Computed values

Formula & Symmetry & System & Theory & Remark & Energy of substitution [eV] \\
\hline
Sr2Pd3AuGa4 & P-4m2 & In substituting for Ga (site 1 of 3), 1 in 16 & r2SCAN+rVV10 & - & 0.15 \\
AlGaIn₄Sb₆ & Pmm2 & Mg_In (site 2 of 4), 1 in 8 & SevenNet-0 (machine-learned potential) & - & -0.44 \\
A15 GeNb₃ & - & Ti_Ge, 1 in 8 & rev-vdW-DF2 & doubtful: it includes the strain energy of another functional's geometry & 0.37 \\
brownmillerite Al₂Ca₂O₅ & - & Cu_Ca, 1 in 8 & DFT-HSE06 & - & 5.79 \\
Sr9In3O2 & P-3 & Ga substituting for In (site 1 of 2), 1 in 9 & DFT-PBEsol & - & 0.46 \\
GaRh₂Sc₄ & R3̄m & Al_Ga, 1 in 4 & r2SCAN+SOC & - & 0.36 \\
Al₂HgPo₄ & I4̄ & Br_Po, 1 in 20 & DFT-PBEsol & doubtful & -0.69 \\
Hf₂Zr₇ & P6̄2m & Ta_Zr (11-fold site), 1 in 21 & DFT-r2SCAN & - & 0.60 \\
Co3GaC & Pm-3m & Si substituting for Ga, 1 in 7 & DFT-r2SCAN & - & 0.01 \\
AuSnBi & P3m1 & Sb substituting for Sn, 1 in 9 & DFT-r2SCAN & - & -0.05 \\
IrRh4 & R-3m & Ag substituting for Rh (next to 3 Ir and 9 Rh), 1 in 28 & DFT-HSE06 & - & 1.38 \\
F₆MgSn & R3̄ & Si_Sn, 1 in 4 & PET-OMat-S+D3(BJ) (machine-learned potential) & - & -2.87 \\
O₂Se & Pmc2₁ & P_Se (site 2 of 2), 1 in 8 & MACE-MPA-0+D3(BJ) (machine-learned potential) & - & -1.96 \\
AlInPSb & R3m & Ge_In (next to 4 Sb), 1 in 8 & MS1 & doubtful: it includes the strain energy of another functional's geometry & 0.61 \\
Ag₄Al₃La₂Zn & C222 & Si_Al (4-fold site), 1 in 9 & optPBE-vdW & doubtful: it includes the strain energy of another functional's geometry & 0.12 \\
Pd₉TeY₂ & P4/mmm & Pt_Pd (site 2 of 4), 1 in 36 & r2SCAN+D3(BJ)-ATM & doubtful: it includes the strain energy of another functional's geometry & -0.28 \\
S₆Se₂Sn₃Zr & P3m1 & Te_Se (next to 3 Zr), 1 in 6 & r2SCAN+rVV10 & - & 0.89 \\
Ga₅RuSc & P4/mmm & Lu_Sc, 1 in 4 & PET-OMat-S (machine-learned potential) & - & 0.01 \\
Al₂As₃Ga₃P₂ & Cm & Si_Al (site 2 of 2), 1 in 6 & DFT-HSE06 & doubtful: it includes the strain energy of another functional's geometry & 2.28 \\
CuO₃Si & Pmma & Ge_O (2-fold site), 1 in 24 & MACE-MPA-0+D3(BJ) (machine-learned potential) & not the ground state; doubtful: it relaxed to a cell whose proportions differ from the given one's by over 8% & 5.95 \\
HfTe₃ & P2₁/m & Na_Hf, 1 in 8 & r2SCAN+rVV10 & - & 2.64 \\
Cs₃H₅Pt & P4/mbm & Ag_Pt, 1 in 4 & DFT-r2SCAN & - & 3.10 \\
Ca₂NNiPt & P4/mmm & Sn_Pt, 1 in 6 & DFT-HSE06 & - & 1.32 \\
NiAl2O4 & I41/amd & Sn substituting for Ni, 1 in 4 & MS-B86bl & doubtful: it includes the strain energy of another functional's geometry & -0.01 \\